First-principles data

HSE12 predicts that the (100) surface of HgZn2Te3 (I-4m2) (4.4 Å film) has an electron affinity (EA) of 3.12 eV.
HSE gives a (010)-oriented slab of chromium sesquioxide (Cr2O3) (about 8 Å thick) (remark: not the ground state) an electron affinity (EA) of 2.78 eV.
vdW-DF2 gives a sheet of AsP (P21/m) (3 layers) an electron affinity (EA) of 4.44 eV.
WC gives the (110) surface of Na2AgCl3 (sodium silver chloride) (No. 139) (11.1 Å film) an electron affinity (EA) of 3.18 eV.
GGA-PBEsol predicts that a (11-20)-oriented Al2BGaP4 surface (No. 156) (9.2 Å film) has an electron affinity (EA) of 4.11 eV.
GGA-PBEsol gives a (11-20)-oriented AsPSc2 surface (No. 166) (3.8 Å film) an electron affinity (EA) of 4.02 eV.
HISS+SOC gives the (110) surface of tantalum(III) nitride (TaN) (No. 109) (9.2 Å film) an electron affinity (EA) of 2.35 eV.
r²SCAN predicts that the (001) surface of LuBiO4 (lutetium bismuth oxide) (No. 13) (8.1 Å film) has an electron affinity (EA) of 6.32 eV.